Computed values

When Hg5SeTe4 (I-4) is calculated with Stillinger-Weber (force field), the lowest optical phonon frequency at Γ (imaginary shown as negative) is 51.48 cm-1.
We ran GFN1-xTB (tight binding) on 3R-MoSe2 (R3m) (-3% biaxial strain in the (0001) plane, other dimensions held) (remark: doubtful: it relaxed to a cell whose proportions differ from the given one's by over 8%) and found that its lowest optical phonon frequency at Γ (imaginary shown as negative) is 137.0 cm-1.
When LiBeAs (P63/mmc) is calculated with PBE, the lowest optical phonon frequency at Γ (imaginary shown as negative) is 69.33 cm-1, the average electronic part of the relative permittivity is 11.05 and the directionally averaged long-wavelength refractive index is 3.324.
We ran PET-OMat-S (machine-learned potential) on Sr2MnCoO6 (P4/mmm) and found that its lowest optical phonon frequency at Γ (imaginary shown as negative) is 107.8 cm-1.
When GaInAsSb (Pmm2) is calculated with PET-OMat-S (machine-learned potential), the lowest optical phonon frequency at Γ (imaginary shown as negative) is 49.39 cm-1.
When HfSiC2 (R3m) is calculated with PBEsol, the lowest optical phonon frequency at Γ (imaginary shown as negative) is 123.9 cm-1.
When HfPtSi (F-43m) (in the HfNiSi lattice) is calculated with PBEsol, the lowest optical phonon frequency at Γ (imaginary shown as negative) is 244.9 cm-1.
We ran rVV10 on ZrPdS4 (P2/m) and found that its lowest optical phonon frequency at Γ (imaginary shown as negative) is -81.20 cm-1.